Simulation summary

Calculations on orthorhombic Hf3MnN (No. 63) with r2SCAN meta-GGA yield a log moment slope with log volume of 1.10 and a hydrostatic bulk modulus of 135 GPa.

Calculations on V6Ni16Si7 G-phase with r2SCAN meta-GGA yield a log moment slope with log volume of 2.22 and a hydrostatic bulk modulus of 202 GPa.

With r2SCAN meta-GGA, we obtain for Zr5RhCu4 (P4/mmm) a log moment slope with log volume of 0.76 and a hydrostatic bulk modulus of 133 GPa.

With r2SCAN meta-GGA, we obtain for monoclinic Zr2Fe7 (No. 12) a log moment slope with log volume of 0.93 and a hydrostatic bulk modulus of 142 GPa.

With r2SCAN meta-GGA, we obtain for tetragonal ZrV2Ga2 (No. 139) a log moment slope with log volume of 3.31 and a hydrostatic bulk modulus of 122 GPa.

With r2SCAN meta-GGA, we obtain for hexagonal TaCrGaC (No. 186) a log moment slope with log volume of 1.19 and a hydrostatic bulk modulus of 169 GPa.

Calculations on tetragonal MgFeRh2 (No. 123) with r2SCAN meta-GGA yield a log moment slope with log volume of 0.29 and a hydrostatic bulk modulus of 160 GPa.

With r2SCAN meta-GGA, we obtain for orthorhombic EuPtSb (No. 62) a log moment slope with log volume of 0.04 and a hydrostatic bulk modulus of 89.1 GPa.

With r2SCAN meta-GGA, we obtain for tetragonal MgMnRu4Ga2 (No. 123) a log moment slope with log volume of 1.91 and a hydrostatic bulk modulus of 195 GPa.

Calculations on tetragonal LaFeBC (No. 129) with r2SCAN meta-GGA yield a log moment slope with log volume of 0.88 and a hydrostatic bulk modulus of 115 GPa.

With r²SCAN+rVV10, we obtain for tetragonal CaFeC (No. 129) a log moment slope with log volume of 3.56 and a hydrostatic bulk modulus of 60.8 GPa.

With r2SCAN meta-GGA, we obtain for tetragonal CrCo4Al5 (No. 123) a log moment slope with log volume of 2.10 and a hydrostatic bulk modulus of 146 GPa.

With r2SCAN meta-GGA, we obtain for tetragonal Sc3In2Ga (No. 123) a log moment slope with log volume of 0.49 and a hydrostatic bulk modulus of 75.0 GPa.

Calculations on YFeBC (P4/nmm) with r2SCAN meta-GGA yield a log moment slope with log volume of 1.17 and a hydrostatic bulk modulus of 133 GPa.

With r2SCAN meta-GGA, we obtain for orthorhombic Mg2MnVN4 (No. 31) a log moment slope with log volume of 0.47 and a hydrostatic bulk modulus of 123 GPa.

Calculations on rhombohedral Zr3Fe7B2 (No. 166) with r2SCAN meta-GGA yield a log moment slope with log volume of 1.31 and a hydrostatic bulk modulus of 153 GPa.